MnNaSe4U (space group Imma, #74) was studied in r²SCAN+rVV10, where its total magnetic moment per atom equals 0.86 μB per atom.
C10H9Cl2NO3 (space group P-1) was studied in r²SCAN+rVV10, where its N 2p orbital occupancy per atom equals 3.7, its barycentre of the filled part of the N 2p band referenced to the valence band edge Ev equals -5.50 eV, its Cl 3p orbital occupancy per atom equals 5.1 and its barycentre of the filled part of the Cl 3p band referenced to the valence band edge Ev equals -3.04 eV.
AgAs4Pt3Sr2 (space group P-4m2, #115) was studied in r2SCAN, where its Pt 5d orbital occupancy per atom equals 9.0, its centroid of the occupied Pt 5d PDOS (EF = 0) equals -3.55 eV, its Ag 4d orbital occupancy per atom equals 9.8, its centroid of the occupied Ag 4d PDOS (EF = 0) equals -4.99 eV, its As 4s orbital occupancy per atom equals 1.8 and its centroid of the occupied As 4s PDOS (EF = 0) equals -11.34 eV.
Ba4O12TiZr3 (space group I4mm, #107) was studied in r²SCAN+SOC, where its VB spin splitting equals 0.00 meV, its conduction-band spin-orbit splitting ΔSO equals 0.052 eV and its CB spin splitting equals 0.00 meV.